{"formula": "Bi2TeSe2", "sg": "R3m", "case": "electrons", "xc": "r²SCAN + SOC", "remark": "The undoped crystal's own electrons and holes change the coefficient by 10 μV/K or more up to 10¹⁸ per cm³ at 300 K, up to 10¹⁹ at 600 K and up to 10²⁰ at 900 K, and the second set's often at heavier doping and lower temperature too. Those values hang on the gap, and on giving electrons and holes the same relaxation time. r2SCAN usually makes a gap too narrow. HSE06 gives these bands a gap of 0.05 eV", "S at carrier concentration 1e+18 cm⁻³ and T = 900 K [μV/K]": -10}
{"formula": "BiSiSe3", "sg": "R-3", "case": "Br on Se's site", "xc": "hybrid DFT (HSE06)", "charge-state transition level (+1/-1) referenced to the VBM [eV]": 0.84, "charge-state transition level (+1/-1) under the CBM [eV]": 0.46}
{"formula": "Rb6AuH3Cl2", "sg": "C2/m", "case": "197Au Mössbauer spectrum", "xc": "r²SCAN+rVV10", "gold quadrupole splitting Δ [mm/s]": 0.33, "principal component of the electric field gradient at the gold site [×10²¹ V/m²]": 2.93, "asymmetry parameter of the electric field gradient at Au": 0.67}
{"formula": "CaZnO2", "sg": "Pna21, No. 33", "xc": "DFT (r2SCAN)", "u_rms(O) along a at 298 K [angstrom]": 0.100, "rms displacement u_rms of O along [010] at T = 298 K [angstrom]": 0.098, "√⟨u_c²⟩ of O at 298 K [angstrom]": 0.121}
{"formula": "TaNbAuZn", "sg": "Cmm2", "xc": "DFT (r2SCAN)", "principal component of the electric field gradient at the gold site [×10²¹ V/m²]": 5.95, "asymmetry parameter of the electric field gradient at Au": 0.72, "unsigned quadrupole coupling constant (QCC) of Au [MHz]": 78.7, "highest pure quadrupole resonance frequency of gold [MHz]": 42.6}
{"formula": "HgCrTeO6", "sg": "C2/c, No. 15", "xc": "DFT (r2SCAN)", "principal component of the electric field gradient at the mercury site [×10²¹ V/m²]": -47.2, "asymmetry parameter of the electric field gradient at Hg": 0.43, "unsigned quadrupole coupling constant (QCC) of Hg [MHz]": 442, "highest pure quadrupole resonance frequency of mercury [MHz]": 228}
{"formula": "amorphous S0.85In0.1Ge0.05", "xc": "r²SCAN with HSE06's shift", "calculated band gap energy by the Tauc method [eV]": 2.195}
{"formula": "Sr5Si2N6", "sg": "C2/c, No. 15", "xc": "r²SCAN + SOC", "carrier concentration n = p in the undoped material at 900 K [cm^-3]": 1.1e+15}
{"formula": "TaIr5Al4", "sg": "P4/mmm", "xc": "DFT (r2SCAN)", "principal component of the electric field gradient at the tantalum site [×10²¹ V/m²]": 1.94, "unsigned quadrupole coupling constant (QCC) of Ta [MHz]": 148, "highest pure quadrupole resonance frequency of tantalum [MHz]": 31.8}
{"formula": "Sc2AgAu", "sg": "P4/mmm, No. 123", "xc": "DFT (r2SCAN)", "highest pure quadrupole resonance frequency of gold [MHz]": 37.0}
{"formula": "Sb(0001) on NaF(001) (rock salt structure)", "xc": "r²SCAN+rVV10", "interfacial distance [angstrom]": 3.26}
{"formula": "Pd2Ag6Au", "sg": "P42/mnm, No. 136", "xc": "DFT (r2SCAN)", "asymmetry parameter of the electric field gradient at Pd": 0.12, "principal component of the electric field gradient at the gold site [×10²¹ V/m²]": 7.25, "asymmetry parameter of the electric field gradient at Au": 0.10}
{"formula": "AcPd3Au2", "sg": "P6/mmm, No. 191", "xc": "DFT (r2SCAN)", "principal component of the electric field gradient at the gold site [×10²¹ V/m²]": -32.4, "asymmetry parameter of the electric field gradient at Au": 0.00, "unsigned quadrupole coupling constant (QCC) of Au [MHz]": 429, "highest pure quadrupole resonance frequency of gold [MHz]": 214}
{"formula": "NiRuPt6", "sg": "C2/m, No. 12", "xc": "r²SCAN + SOC", "magneto-crystalline anisotropy energy density K_MCA [MJ/m³]": 0.74, "magnetic anisotropy energy (MAE) [meV per magnetic atom]": 0.27, "anisotropy field [T]": 4.3, "κ (magnetic hardness)": 2.23, "BH_max limit [kJ/m³]": 37}
{"formula": "CrGe", "sg": "Amm2, No. 38", "xc": "r²SCAN + SOC", "magneto-crystalline anisotropy energy density K_MCA [MJ/m³]": 0.0099, "magnetic anisotropy energy (MAE) [meV per magnetic atom]": 0.0020}
{"formula": "LiPt2Al", "sg": "I4/mmm, No. 139", "xc": "DFT (r2SCAN)", "principal component of the electric field gradient at the platinum site [×10²¹ V/m²]": 16.5, "asymmetry parameter of the electric field gradient at Pt": 0.00}